DFT results

## N2H4(ads) → NH2NH(ads) + H(ads) on Mo(110) at an I precoverage of 6.2 nm⁻², 1.12 nm² cell
r2SCAN+rVV10//rev-vdW-DF2 results
remark: the same calculation in rev-vdW-DF2 missed its lab check on clean surfaces' barriers; any barrier to entering the layer is left out
ETS relative to the gas-phase reactant: -0.41 eV